At the r2SCAN+rVV10 level, a T-phase (P42/nmc) ZrO₂ (101) film with 6 layers of metal ions and vacuum on both sides (indexed on a 3.6 × 3.6 × 5.2 Å cell, with 2 H2O taken up on each face, doped with 1 Ge for Zr per 45 Å² cell, dopants in the outermost cation layer) (remark: not checked against measurements) shows a dopant solution energy (source: rutile GeO₂, sink: monoclinic ZrO₂) of -0.069 eV per Ge.
At the r2SCAN+rVV10 level, a free-standing (011) film of 8 cation layers cut from polar orthorhombic (Pca21) HfO2 (polar axis c, bare) (remark: this method missed its lab check; it may have no barrier to the lower form; only metastable) shows a bulk-referenced out-of-plane strain between cation planes 7 and 8 (labeled from the face with positive bound polarization charge) of -17.9 %.
At the r2SCAN+rVV10 level, the reaction N-H* + SiH3(NiPr2) → N-SiH3* + HNiPr2 (first ligand exchange) on amorphous Si3N4 with 4.3 NH2 and 4.3 NH per nm² (1.16 nm² cell) (remark: its edge-sharing tetrahedra may be unusually reactive; one patch of a glass that a learned potential made) shows a d(Si–N) of the new bond in the product of 1.70 angstrom.
At the r2SCAN level, an In atom (neighbours O at 2.16, 2.16, 2.24, 2.25 and 2.34 Å; H at 1.87 Å; nearest metal Zn at 3.15 Å; 1.87 Å from the defect) at an O vacancy holding two H (charge 0; as two H on metals; the missing O was bonded to 3 In; nearest metals In at 1.8 Å, In at 2.2 Å, In at 2.3 Å, In at 3.1 Å and In at 3.3 Å) in amorphous InZnO_x (In/Zn = 5/1) (remark: such values missed their lab check, which had only other elements; a learned potential made the glass; includes a lasting rearrangement of the glass) shows an indium-115 quadrupolar coupling C_Q of 177 MHz and a quadrupolar asymmetry of 0.35.